When the product complex of the gas-phase ligand exchange VCl4 + Al(C2H5)3 → V(C2H5)Cl3 + Al(C2H5)2Cl (doublet) is calculated with ωB97X-D3(BJ), the Al–Cl distance (bond formed in the reaction) is 2.27 Å and the MBO(Al–Cl) for the bond formed during the reaction is 0.64.
When the pre-reaction complex of the gas-phase ligand exchange BHCl2 + AlH3 → BH2Cl + AlH2Cl (singlet) is calculated with ωB97X-D3(BJ), the Al–Cl distance (bond formed in the reaction) is 3.47 Å and the MBO(Al–Cl) for the bond formed during the reaction is 0.03.
We ran ωB97X-D3(BJ) on the reactant complex of the gas-phase ligand exchange VOCl3 + Al(N(CH3)2)3 → VO(N(CH3)2)Cl2 + Al(N(CH3)2)2Cl (singlet) and found that its Al–Cl distance (bond formed in the reaction) is 3.47 Å and its MBO(Al–Cl) for the bond formed during the reaction is 0.00.
When the product complex of the gas-phase ligand exchange GeCl3CH3 + Al(CH3)3 → GeCl2(CH3)2 + Al(CH3)2Cl (singlet) is calculated with ωB97X-D3(BJ), the Al–Cl distance (bond formed in the reaction) is 2.16 Å and the MBO(Al–Cl) for the bond formed during the reaction is 0.96.
We ran ωB97X-D3(BJ) on the reactant complex of the gas-phase silylation AlCl3 + Si2Cl6 → Al(SiCl3)Cl2 + SiCl4 (singlet) and found that its Al–Cl distance (bond broken in the reaction) is 2.10 Å, its Mayer bond order (MBO) of the Al–Cl bond cleaved during the reaction is 1.11, its Si···Si separation for the bond broken by the reaction is 2.34 Å, its MBO(Si–Si), bond broken by the reaction is 0.89, its Al–Si distance (bond formed in the reaction) is 3.64 Å and its MBO(Al–Si) for the bond formed during the reaction is 0.00.